formula	space group	system	theory	remark	result
rutile magnesium difluoride	-	-3% (001) biaxial strain	DFT-r2SCAN	-	elastic strain energy 14.23 meV/atom; average in-plane normal stress (+ tensile, − compressive) -6.812 GPa
Pt2NiSi3	R3m	-3% biaxial strain in the (11-20) plane, other dimensions held	PET-MAD-S 1.6 (machine-learned potential)	-	elastic strain energy 32.19 meV/atom; average in-plane normal stress (+ tensile, − compressive) -11.97 GPa
titanous chloride	-	two-dimensional crystal, uniaxially strained by +1% along a shortest lattice vector	DFT-PBEsol	doubtful	elastic strain energy 4.606 meV/atom; σ$_{2D}$ (uniaxial, tensile positive) -0.076 N/m
ilmenite-type zinc metagermanate	-	applied [1-100]–[0001] shear of +1.5%	rigid-ion Morse (force field)	-	elastic strain energy 0.386 meV/atom; tangential stress 0.840 GPa
monoclinic In$_{2}$Zr$_{2}$Se$_{3}$S$_{3}$	Pm, monoclinic	biaxially strained by +3% in the (001) plane, cell otherwise fixed	PET-OMat-S (machine-learned potential)	-	elastic strain energy 7.322 meV/atom; average in-plane normal stress (+ tensile, − compressive) 1.374 GPa
orthorhombic WMn$_{2}$B$_{4}$	Immm, orthorhombic	+3% (010) biaxial strain	MACE-MPA-0 (machine-learned potential)	-	elastic strain energy 26.07 meV/atom; average in-plane normal stress (+ tensile, − compressive) 15.95 GPa
HfZrTiSe6	Cm	+1% uniaxial strain along [100]	r2SCAN+D3(BJ)	-	elastic strain energy 0.801 meV/atom; σ$_{uniaxial}$ (tensile > 0) 1.148 GPa
zinc(II) chloride	-	two-dimensional crystal, -0.75% in-plane biaxial strain	PBEsol+U	-	elastic strain energy 0.936 meV/atom; average in-plane stress (tensile positive) -0.499 N/m